Calculated properties

Ti diffusion along the Σ3 (110) twist grain boundary in bcc Mo was studied in r²SCAN (remark: this method missed its lab check), where its Em of the Ti–vacancy complex on Mo sites, ∥ [1-12] equals 1.33 eV and its Em of the Ti–vacancy complex on Mo sites, ∥ [1-1-1] equals 1.04 eV.